Calculated properties

rVV10 run on Ti2Pt2Se7Te (space group Pm), Fe substituting for Pt (next to 5 Se and 1 Te), 1 in 4 finished: energy of substitution = 0.53 eV
DFT (LDA) run on MgHg2Te3 (space group Imm2), Ga substituting for Mg, 1 in 5 (remark: doubtful: it includes the strain energy of another functional's geometry) finished: energy of substitution = 1.43 eV
hybrid DFT (HSE06) run on Sc4TiN4 (space group #87), Zr-on-Sc substitution, 1 in 16 (remark: doubtful: it includes the strain energy of another functional's geometry) finished: energy of substitution = 0.34 eV
AM05 run on Cs2Tl3Br5 (space group #12), In-on-Tl substitution (6-fold site), 1 in 9 finished: energy of substitution = 0.46 eV
SG4 run on ZrPtGa (space group #190), Hf-on-Zr substitution, 1 in 12 (remark: doubtful: it includes the strain energy of another functional's geometry) finished: energy of substitution = 0.05 eV
DFT (PBEsol) run on Nb2PtPd9 (space group P4/mmm), In substituting for Pd (site 3 of 4), 1 in 18 (remark: doubtful) finished: energy of substitution = 1.54 eV
SevenNet-l3i5 (machine-learned potential) run on gamma-titanium aluminide, Mn-on-Al substitution, 1 in 16 finished: energy of substitution = 0.95 eV
PET-OMat-S (machine-learned potential) run on B20 PtAl (space group #198), Pd-on-Al substitution, 1 in 16 finished: energy of substitution = 1.79 eV
PET-OMat-S (machine-learned potential) run on La2Ir4CuP3 (space group #115), As-on-P substitution (5-fold site), 1 in 9 finished: energy of substitution = 0.63 eV
r²SCAN+D3(BJ) run on Hg4SSe3 (space group Pmn21), Cl substituting for Se (site 1 of 2), 1 in 12 finished: energy of substitution = -0.24 eV
DFT (r2SCAN) run on Sn6Ge5Si (space group #156), Sb-on-Sn substitution (site 4 of 6), 1 in 24 finished: energy of substitution = 0.15 eV
hybrid DFT (HSE06) run on V4In2CN (space group #164), O-on-C substitution, 1 in 4 finished: energy of substitution = -1.94 eV